Simulation summary

RPBE at r2SCAN's lattice gives Si_i in quartz (silica) (space group P3221) (q = +2, point group C1) (remark: further local modes may be missing) a smallest bond length r(Si–O) at the defect centre of 1.637 angstrom.